Simulation summary

compound; space group; system; method; result
tetragonal SrPd2SnP; I4mm; biaxially strained by +2.4% in the (001) plane; PBEsol+DMFT; "largest persistent d-electron local moment in the paramagnet 0.016 μB; maximum instantaneous local moment of a d shell 0.673 μB; effective mass enhancement 1.011"
orthorhombic Li4CoN2; Immm; -; PBEsol+DMFT; "largest persistent d-electron local moment in the paramagnet 2.756 μB; maximum instantaneous local moment of a d shell 2.854 μB"
rhombohedral HgCoS2; R-3m; -; PBEsol+DMFT; "largest persistent d-electron local moment in the paramagnet 0.129 μB; maximum instantaneous local moment of a d shell 1.337 μB; effective mass enhancement 1.150"
orthorhombic CoNi7B4; Amm2; uniaxially strained by +2% along [001], zero transverse strain; PBEsol+DMFT; "largest persistent d-electron local moment in the paramagnet 0.399 μB; maximum instantaneous local moment of a d shell 1.466 μB; effective mass enhancement 1.498"
tetragonal Ru4NiAl3; P4/mmm; -; PBEsol+DMFT; "largest persistent d-electron local moment in the paramagnet 0.120 μB; maximum instantaneous local moment of a d shell 1.448 μB; effective mass enhancement 1.249"
HfNbVTe6; P3m1; -; PBEsol+DMFT; "largest persistent d-electron local moment in the paramagnet 1.433 μB; maximum instantaneous local moment of a d shell 2.286 μB; effective mass enhancement 1.855"
tetragonal V5Se4; I4/m; at the lattice parameters of Ta5Se4; PBEsol+DMFT; "largest persistent d-electron local moment in the paramagnet 0.767 μB; maximum instantaneous local moment of a d shell 2.107 μB; effective mass enhancement 1.770"
tetragonal ScRhIn5; P4/mmm; under uniaxial strain of -0.5% in the [100] direction; PBEsol+DMFT; "largest persistent d-electron local moment in the paramagnet 0.013 μB; maximum instantaneous local moment of a d shell 1.113 μB; effective mass enhancement 1.019"
tetragonal Zr6TiV3Ag2; I4mm; -; PBEsol+DMFT; "largest persistent d-electron local moment in the paramagnet 1.873 μB; maximum instantaneous local moment of a d shell 2.531 μB"
Mn4N; Pm-3m; +3% biaxial strain in the (110) plane; PBEsol+DMFT; "largest persistent d-electron local moment in the paramagnet 3.327 μB; maximum instantaneous local moment of a d shell 3.562 μB"
monoclinic Cs2CoSeSF; Cm; -; PBEsol+DMFT; "largest persistent d-electron local moment in the paramagnet 0.042 μB; maximum instantaneous local moment of a d shell 1.333 μB"
monoclinic C14H20CuF12N2O2; P2/c; pressure: 1.5 GPa; PBEsol+DMFT; "largest persistent d-electron local moment in the paramagnet 0.769 μB; maximum instantaneous local moment of a d shell 0.894 μB"